First-principles data

compound	symmetry	case	functional	remark	result
TiB2	P6/mmm	interstitial Rh	RPBE on r2SCAN geometries	not checked against measurements; may not be converged with the cell's size; it pushes an atom of B off its site	E_sol(Rh) vs. bulk Rh 9.25 eV
Mo3Si	Pm-3n	Li substituting for Mo, element-rich limits at μ_i = μ_i(pure element) or where a vacancy formation energy reaches zero, other compounds neglected	RPBE on r2SCAN geometries	not checked against measurements	heat of solution of bulk lithium at the Mo-rich limit 1.12 eV; heat of solution of bulk lithium at the Si-rich limit 0.71 eV